First-principles data

Compound  Symmetry  System  Functional  Remark  Result
AlMoV4  No. 123  -  vdW-DF3-opt1  -  density of states within about 0.4 eV of the Fermi level 0.961 states/eV per atom
ZrGe  P63/mmc  -  GGA-PBEsol  -  volume 19.8 Å³ per atom
CoMoEuP2  No. 119  in the unit cell of EuFeCoP2  PBEsol+SOC  -  density of states within about 0.2 eV of the Fermi level 1.229 states/eV per atom; largest spin moment on one atom 6.405 μB; largest orbital moment on one atom, in size 0.318 μB
NbRhGe  F-43m  -  r2SCAN meta-GGA  -  volume 17.5 Å³ per atom
NaScO2  I-42d  -  HSE06 hybrid DFT  -  lowest optical phonon at the zone centre (negative if imaginary) 174.7 cm⁻¹
Pt2Cs4S2TeSe  No. 8  -  GGA-PBEsol  -  longitudinal speed of sound in a polycrystal 2.700 km/s; transverse speed of sound in a polycrystal 1.377 km/s; elastic Debye temperature 146.1 K
Si5Ge3Sn2  No. 160  -  r2SCAN meta-GGA  -  volume 23.6 Å³ per atom
WMn2  Fd-3m  -  r2SCAN meta-GGA  -  density of states within about 0.2 eV of the Fermi level 1.111 states/eV per atom
NaCsSeF6  No. 149  -  r2SCAN meta-GGA  -  volume 20.2 Å³ per atom
PbRb2Sb2  No. 72  in the unit cell of Cs2PbSb2  r2SCAN meta-GGA  without LO-TO splitting  top optical phonon 142 cm⁻¹
PdPtLa2P2  No. 187  -  GGA-PBEsol  -  lattice constant a 4.205 Å; lattice constant c 8.025 Å; density 8.665 g/cm³; mean distance to the nearest neighbour 2.667 Å
Au3RbSi  No. 160  +0.5% (11-20) biaxial strain  GGA-PBEsol  without LO-TO splitting  top optical phonon 310 cm⁻¹
Ca4PBiBrCl  No. 10  -  r2SCAN+D3(BJ)-ATM  doubtful: the cell and its end members may not have kept one structure  energy of mixing from Ca4PBiBr2 and Ca4PBiCl2 in the P2/m structure 11.10 meV/atom
Sn8Co3Fe  No. 89  -  PET-OMat-S (machine-learned potential)  -  shear modulus (Hill average) 49.10 GPa; Young's modulus (Hill average) 123.0 GPa; highest zone-centre vibration of the computed cell 215.3 cm⁻¹; energy of mixing from FeSn2 and CoSn2 in the I4/mcm structure 14.56 meV/atom; Poisson's ratio (Hill average) 0.253; longitudinal speed of sound in a polycrystal 4.124 km/s
Ca4MgZnO6  C2/m  -  HSE06 hybrid DFT  -  volume 12.3 Å³ per atom
Mn2SrSb2  No. 139  0.5 GPa  r2SCAN meta-GGA  -  largest spin moment on one atom 4.207 μB